{"compound": "cubic PtGaSi", "space_group": "F-43m, cubic", "system": "(110) facet", "method": "r2SCAN", "WF [eV]": 4.8}
{"compound": "rhombohedral CoNi", "space_group": "R-3m, rhombohedral", "system": "(01-18) facet", "method": "r2SCAN", "WF [eV]": 4.7}
{"compound": "orthorhombic PrPtGa2", "space_group": "Cmcm, orthorhombic", "system": "(112) facet", "method": "r2SCAN", "WF [eV]": 3.7}
{"compound": "tetragonal CsBa4Ge3", "space_group": "I4/mcm, tetragonal", "system": "(112) facet", "method": "r²SCAN+rVV10", "WF [eV]": 2.0}
{"compound": "Tc3Co", "space_group": "R-3m", "system": "(10-11) surface", "method": "r2SCAN", "WF [eV]": 4.6}
{"compound": "hexagonal Nb2WC3", "space_group": "P-62m, hexagonal", "system": "(30-31) facet", "method": "r2SCAN", "WF [eV]": 3.6}
{"compound": "trigonal Ta6CN2", "space_group": "P-31m, trigonal", "system": "(2-1-12) facet", "method": "r2SCAN", "WF [eV]": 3.9}
{"compound": "tetragonal AcNiGa", "space_group": "P4/nmm, tetragonal", "system": "(103) facet, no spin", "method": "r2SCAN", "WF [eV]": 2.9}